DFT results

| formula | space group | system | functional | remark | formation enthalpy [eV atom⁻¹] |
|---|---|---|---|---|---|
| rhombohedral Al2Mg3O6 | R3m | - | GGA-PBEsol | - | -2.8 |
| NbSeTe | - | 2D slab | GGA-PBE | - | -0.6 |
| tetragonal As2OPb4 | I4/mmm | - | LDA | - | -0.3 |
| NiAuSn8 | C222 | - | GGA-PBEsol | doubtful: it includes the strain energy of another functional's geometry | -0.1 |
| orthorhombic MoSi4Ti2Zr | Pmmm | - | GGA-PBE | - | -0.4 |
| hexagonal CuLuSn | P6_3mc | - | MACE-MPA-0 (machine-learned potential) | - | -0.6 |
| trigonal CaLi2O4Si | P3_121 | - | MACE-MPA-0 (machine-learned potential) | - | -2.8 |
| GePbCSn | P3m1 | - | LDA | doubtful: it includes the strain energy of another functional's geometry | 0.8 |
| TaWMo | P3m1 | - | GGA-PBE | - | -0.1 |
| AgInSSe | I212121 | - | MACE-MPA-0 (machine-learned potential) | - | -0.4 |
| monoclinic ordered GaSb0.75As0.25 | Cm | - | revPBE | doubtful: it includes the strain energy of another functional's geometry | -0.2 |
| orthorhombic Au3Sb2Sn | Cmmm | - | r²SCAN | doubtful: it includes the strain energy of another functional's geometry | 0.0 |
| trigonal C6MoTa2V3 | P3m1 | - | PET-OMAD-S (machine-learned potential) | - | -0.5 |
| tetragonal ordered SnSe0.2Te0.8 | I4/mmm | - | MACE-MPA-0 (machine-learned potential) | - | -0.3 |
| B4Sb3P | P-43m | - | PET-OMAD-S (machine-learned potential) | - | 0.2 |
| cubic Cu2F6KRb | Fm-3m | - | GGA-PBE | - | -2.1 |